Calculated properties

[r2SCAN+rVV10] Ba4Te3Br2 in C2/m, #12: electrons per atom (filled shells, Ba 5p) = 6.0, band centre from the valence band top (filled shells, Ba 5p) = -12.49 eV, electrons per atom (filled shells, Te 5s) = 1.9, band centre from the valence band top (filled shells, Te 5s) = -8.98 eV, electrons per atom (filled shells, Te 5p) = 5.4, band centre from the valence band top (filled shells, Te 5p) = -0.63 eV
[r2SCAN meta-GGA] SrAgGa6 in P4/mmm: electrons per atom (filled shells, Ag 4d) = 9.6, band centre from the Fermi level (filled shells, Ag 4d) = -5.92 eV, electrons per atom (filled shells, Ga 4s) = 1.1, band centre from the Fermi level (filled shells, Ga 4s) = -6.52 eV, electrons per atom (filled shells, Ga 4p) = 2.2, band centre from the Fermi level (filled shells, Ga 4p) = -3.40 eV